compound & space group & case & functional & remark & result & measured \\
\hline
AlAs$_2$Ga$_3$In$_2$P$_4$ & C2 & - & DFT-PBEsol & - & formation energy -0.32 eV per atom & - \\
Cr2CoGe & F-43m & Sn substituting for Ge, 1 in 8 & DFT-PBEsol & doubtful & density of states within about 0.4 eV of the Fermi level 0.956 states/eV per atom; spin polarisation near the Fermi level 68.00 %; net spin moment of the cell 8.343 μB; largest spin moment on one atom 1.714 μB & - \\
M-type GdTaO4 & C2/c & Bi substituting for Ta, 1 in 4 & DFT-PBEsol & - & substitution energy 7.65 eV & - \\
BGa$_4$P$_5$(11-20) surface & R3m & 3.7 Å thin film & DFT (LDA) & - & ionization potential 5.64 eV & - \\
AuPt$_3$Zn$_2$(110) surface & P4/mmm & 6.0 Å thin film & DFT (r2SCAN) & - & work function 5.16 eV & - \\
PdNiIn4 & Fmmm & Zn substituting for In, 1 in 16 & hybrid DFT (HSE06) & - & substitution energy 0.16 eV & - \\
Ag2GeTe3 & Cm & neutral Ag-on-Ge antisite, 30-atom cell & MS-PBEl & - & density of states within about 0.4 eV of the Fermi level 0.370 states/eV per atom & - \\
Au$_2$MgMn(110) surface & Fm-3m & 4.5 Å thin film & hybrid DFT (HSE06) & - & computed band gap 0.00 eV & - \\
B3 OZn & - & - & DFT (r2SCAN) & - & lattice constant a 4.564 Å & a = 4.47 Å (zinc-blende) \\
K2PdCd2Cl8 & C2/m & - & hybrid DFT (HSE06) & - & volume 26.9 Å³ per atom & - \\
Ge$_2$MgSb$_7$Te$_{14}$ & Pm & near configuration & rVV10 & - & computed widest gap near the Fermi level 0.307 eV; computed gap between filled and empty levels 0.000 eV & - \\
LaCo2Ga5 & Immm & (100) surface, 6.0 Å film & DFT-PBEsol & - & surface energy 1.43 J/m² & - \\
Pb3SSe2 & P-1 & neutral Pb vacancy (site 3 of 4), 24-atom cell & hybrid DFT (HSE06) & - & computed widest gap near the Fermi level 0.923 eV; computed gap between filled and empty levels 0.000 eV & - \\
Be$_3$HgTe$_6$Zn$_2$ & Cm & - & hybrid DFT (HSE06) & - & lattice constant a 7.248 Å; lattice constant b 4.194 Å; lattice constant c 20.95 Å; density 5.861 g/cm³; mean distance to the nearest neighbour 2.526 Å; mean distance from Zn to its 4 nearest neighbours 2.623 Å & - \\
Au$_4$LaY(101) surface & P4/mmm & 10.4 Å thin film & MACE-MPA-0 (machine-learned potential) & - & surface energy 0.90 J/m² & - \\
TiAu4 & C2/m & Pb substituting for Au, 1 in 24 & DFT-PBEsol & - & substitution energy 2.00 eV & - \\
CuKS & P6$_3$/mmc & - & DFT-PBEsol & - & computed widest gap near the Fermi level 0.481 eV; computed gap between filled and empty levels 0.481 eV & - \\
As$_2$Ba$_3$BiNa$_3$ & - & (10-10)-oriented film, film thickness ~7 Å, plane indexed on the ordered lattice, Ca replacing the outermost Ba atoms & HISS & - & computed band gap 0.70 eV & - \\
CuLaO$_3$ & R-3c & - & mBEEF & - & density of states within about 0.4 eV of the Fermi level 0.249 states/eV per atom & - \\
6R-TaSe2 & R3m & Hf substituting for Ta (site 2 of 2), 12.5% Hf & optB88-vdW & doubtful: the cells may differ in a second way, such as a distortion that only some of them made, so their differences needn't come from the stated change & density of states within about 0.4 eV of the Fermi level 0.516 states/eV per atom & - \\
Ba2Pd4InSn3 & P-4m2 & neutral In-on-Pd antisite (site 3 of 3), 30-atom cell & DFT (r2SCAN) & - & density of states within about 0.4 eV of the Fermi level 0.525 states/eV per atom & - \\
Ir$_3$MgSb$_4$Sr$_2$ & C222 & $\mathrm{Pd_{Ir}}$ defect (4-fold site), 1 out of 9 & HSE12s & - & density of states within about 0.4 eV of the Fermi level 0.344 states/eV per atom & - \\
Mg3Y3AgZn2 & P31m & neutral Zn-on-Y antisite, 27-atom cell, from the pure elements & WC & doubtful: it includes the strain energy of another functional's geometry & formation energy 1.56 eV & - \\
Ca$_2$GaP$_3$Pd$_7$ & I-4m2 & $\mathrm{V_{Pd}}^{0}$ defect (site 3 of 4), 26-atom supercell, elemental reference states & MACE-MPA-0 (machine-learned potential) & - & formation energy 1.34 eV & - \\